First-principles data

We ran hybrid DFT (HSE06) on the sodium niobium tungsten oxide NaNbWO6 (#113) (+1% biaxial strain in the (001) plane) and found that its (001) out-of-plane strain is -0.849 %.

We ran DFT (r2SCAN) on the yttrium cobalt palladium carbide Y2CoPdC (#123) (+1% biaxial strain in the (001) plane) and found that its (001) out-of-plane strain is -0.249 %.

When gamma''-NbNi3 (I4/mmm) (+0.75% biaxial strain in the (001) plane) is calculated with DFT (r2SCAN), the (001) out-of-plane strain is -0.800 %.

When the barium indium oxide Ba3In2O6 (#139) (-0.8% biaxial strain in the (001) plane) is calculated with DFT (r2SCAN), the (001) out-of-plane strain is 0.600 %.

We ran DFT (PBEsol) on intermetallic PtNi6Au (#123) (-2.25% biaxial strain in the (001) plane) and found that its (001) out-of-plane strain is 2.715 %.

We ran DFT (PBEsol) on the uranium palladium antimonide UPdSb2 (#129) (+2% biaxial strain in the (001) plane) and found that its (001) out-of-plane strain is -2.115 %.

We ran DFT (PBEsol) on the plutonium platinum silicide PuPt2Si2 (#129) (+1.5% biaxial strain in the (001) plane) (remark: not the ground state) and found that its (001) out-of-plane strain is -1.716 %.

When the cesium silver copper bromide Cs2AgCuBr6 (#139) (+1% biaxial strain in the (001) plane) is calculated with DFT (r2SCAN), the (001) out-of-plane strain is -0.423 %.

We ran DFT (r2SCAN) on ZrCo2Ge3 (I4/mmm) (-2% biaxial strain in the (001) plane) and found that its (001) out-of-plane strain is 1.610 %.

When HgInGa4Se8 (P-42m) (+0.5% biaxial strain in the (001) plane) is calculated with DFT (r2SCAN), the (001) out-of-plane strain is -0.643 %.

When intermetallic CoAg6Al (#123) (+0.75% biaxial strain in the (001) plane) is calculated with DFT (PBEsol), the (001) out-of-plane strain is -1.061 %.

When the iron gallium silicide Fe5Ga2Si (#139) (-0.75% biaxial strain in the (001) plane) is calculated with DFT (PBEsol), the (001) out-of-plane strain is 0.817 %.

When intermetallic Hf5Bi4 (#87) (+1.6% biaxial strain in the (001) plane) is calculated with DFT (r2SCAN), the (001) out-of-plane strain is -1.183 %.

We ran DFT (r2SCAN) on La4PSe3 (#139) (+0.75% biaxial strain in the (001) plane) and found that its (001) out-of-plane strain is -0.186 %.

We ran DFT (r2SCAN) on LaNiAs2 (P4/nmm) (+2% biaxial strain in the (001) plane) and found that its (001) out-of-plane strain is -2.655 %.

We ran hybrid DFT (HSE06) on chalcopyrite CuBSe2 (-1.5% biaxial strain in the (001) plane) and found that its (001) out-of-plane strain is 1.557 %.

We ran DFT (PBEsol) on the sodium plutonium oxide Na3PuO4 (#69) (+2.4% biaxial strain in the (001) plane) and found that its (001) out-of-plane strain is -1.233 %.

When the iron gallium germanide Fe6GaGe (#123) (+3% biaxial strain in the (001) plane) is calculated with DFT (PBEsol), the (001) out-of-plane strain is -4.657 %.

We ran DFT (r2SCAN) on intermetallic Sc5IrIn4 (#123) (+1% biaxial strain in the (001) plane) and found that its (001) out-of-plane strain is -1.260 %.

When MnCu4Hg5 (P4/mmm) (-2.4% biaxial strain in the (001) plane) is calculated with DFT (r2SCAN), the (001) out-of-plane strain is 3.749 %.

When intermetallic LaNiRhSn2 (#129) (-1.5% biaxial strain in the (001) plane) is calculated with DFT (r2SCAN), the (001) out-of-plane strain is 1.638 %.

When intermetallic Au5Al (#123) (+0.8% biaxial strain in the (001) plane) is calculated with DFT (r2SCAN), the (001) out-of-plane strain is -0.842 %.

We ran DFT (r2SCAN) on γ-zirconium monohydride (-0.8% biaxial strain in the (001) plane) and found that its (001) out-of-plane strain is 0.720 %.

When Rb2GeBr2I2 (I4/mmm) (-1% biaxial strain in the (001) plane) is calculated with hybrid DFT (HSE06), the (001) out-of-plane strain is 0.465 %.

We ran DFT (r2SCAN) on NiSiP2 (P-4m2) (-1% biaxial strain in the (001) plane) and found that its (001) out-of-plane strain is 0.979 %.

When USiS (P4/nmm) (+1.6% biaxial strain in the (001) plane) is calculated with DFT (PBEsol), the (001) out-of-plane strain is -0.677 %.

When SmAsSe (P4/nmm) (-3.6% biaxial strain in the (001) plane) is calculated with DFT (PBEsol), the (001) out-of-plane strain is 3.594 %.

When intermetallic TiNi2Ga (#123) (-1.6% biaxial strain in the (001) plane) is calculated with DFT (r2SCAN), the (001) out-of-plane strain is 2.019 %.

When intermetallic Ru2Al3 (#139) (-1.5% biaxial strain in the (001) plane) is calculated with DFT (r2SCAN), the (001) out-of-plane strain is 1.237 %.

We ran DFT (r2SCAN) on intermetallic SrCu4Sn2 (#140) (-1.2% biaxial strain in the (001) plane) and found that its (001) out-of-plane strain is 0.949 %.

When intermetallic Rh4CuAl5 (#123) (+1.2% biaxial strain in the (001) plane) is calculated with DFT (r2SCAN), the (001) out-of-plane strain is -1.035 %.

We ran DFT (PBEsol) on intermetallic FeAlSn (#107) (+0.75% biaxial strain in the (001) plane) and found that its (001) out-of-plane strain is -0.890 %.